the step in which adsorbed CCHO and adsorbed O react to give adsorbed CCO and adsorbed OH on Ru(10-11) was studied in rev-vdW-DF2 (remark: this method missed its lab check), where its activation barrier from the separately adsorbed reactants equals 1.64 eV.

the reaction Cu(cod)* + O* → Cu(cyclo[CH2CH2CHCHCH2CHCHCH])* + OH* on Cu(111) (cod: 1,5-cyclooctadiene) was studied in r2SCAN+rVV10//rev-vdW-DF2 (remark: the same calculation in rev-vdW-DF2 missed its lab check; a lower minimum lies just before the saddle), where its activation barrier from the separately adsorbed reactants equals 0.70 eV.

the reaction of adsorbed Al(CH3)3F with adsorbed MoOF3 to form adsorbed Al(CH3)2F and MoO(CH3)F3 on Mo(110) was studied in r2SCAN+rVV10//rev-vdW-DF2 (remark: the same calculation in rev-vdW-DF2 missed its lab check; a lower minimum lies just before the saddle; only an estimate, as no saddle converged; further bonds break past the saddle), where its activation barrier from the separately adsorbed reactants equals 0.29 eV.

Within rev-vdW-DF2, MoNCl3* + H* → MoNCl2* + HCl* on the Mo/N-terminated β-Mo2N(001) surface (remark: this method missed its lab check; the program warned about an electronic state; only an estimate, as no saddle converged) is found to have an activation barrier from the separately adsorbed reactants of 2.25 eV.